DFT results

DFT-HSE06 run on an O vacancy near the interface of amorphous HfO2 on amorphous SiO2, 1.2 Å into the amorphous HfO2 from interface 1 (remark: one site in one model; shallow levels aren't counted; a nearby site is lower; a lower state of another sort isn't counted; a lower structure may be missing) finished: thermodynamically stable charge state with E_F at the valence band maximum of amorphous HfO2 = 2 e, stable defect charge for the Fermi level at the bottom of the conduction band of amorphous HfO2 = 0.00 e
HISS run on interstitial H near the a-HfO2/a-Al2O3 interface, amorphous Al2O3 layer, 1.4 Å away from interface 2, bonded to 1 oxygen when the charge is +1 and to 2 hafnium when it is -1 (remark: one site in one model; shallow levels aren't counted; its depth differs with its charge) finished: thermodynamically stable charge state with E_F at the valence band maximum of amorphous HfO2 = 1 e, stable defect charge for the Fermi level at the bottom of the conduction band of amorphous HfO2 = -1 e